Task: estimate the PBE result for Al3Ni2 (space group R-3m) (+2% uniaxial strain parallel to [0001]).
Answer: density of states within about 0.2 eV of the Fermi level 0.653 states/eV per atom, energy relative to the unstrained cell 2.553 meV/atom and uniaxial stress, positive in tension 2.434 GPa

Q: What does PBEsol+SOC give for PdAl (space group R-3m) (constrained to the AuAl lattice)?
A: The density of states within about 0.2 eV of the Fermi level is 0.383 states/eV per atom and the mean Fermi velocity is 7.997 10⁵ m/s.

Q: What does SCAN give for TaCrN2 (space group Imm2)?
A: The density of states within about 0.2 eV of the Fermi level is 0.519 states/eV per atom and the mean Fermi velocity is 2.739 10⁵ m/s.

Q: What does PBEsol give for fluorite-type CoSi2 (-2.25% biaxial strain parallel to (110), zero out-of-plane strain)?
A: The density of states within about 0.2 eV of the Fermi level is 0.324 states/eV per atom, the mean Fermi velocity is 7.704 10⁵ m/s, the energy relative to the unstrained cell is 19.20 meV/atom and the mean in-plane stress, positive in tension is -11.46 GPa.

Q: What does AM05 give for TiPdGe (space group P-62m) (on the lattice of TiCoGe)?
A: The density of states within about 0.2 eV of the Fermi level is 0.552 states/eV per atom.

Q: What does TPSS give for RuNiAl2 (space group P4/mmm) (+3% [100]/[001] shear strain)?
A: The density of states within about 0.2 eV of the Fermi level is 0.343 states/eV per atom and the mean Fermi velocity is 5.350 10⁵ m/s.

Task: estimate the PBEsol result for TaTi3Si4 (space group Pmmm) (+1.5% uniaxial strain parallel to [100]).
Answer: density of states within about 0.2 eV of the Fermi level 0.592 states/eV per atom, energy relative to the unstrained cell 1.579 meV/atom and uniaxial stress, positive in tension 2.251 GPa

Q: What does GFN1-xTB (tight binding) give for a two-dimensional structure of NbMoS4 (uniaxially strained in-plane by +0.75%, normal to a shortest lattice vector)?
A: The density of states within about 0.2 eV of the Fermi level is 0.835 states/eV per atom, the energy relative to the unstrained cell is 0.420 meV/atom and the uniaxial stress, positive in tension is 0.494 N/m.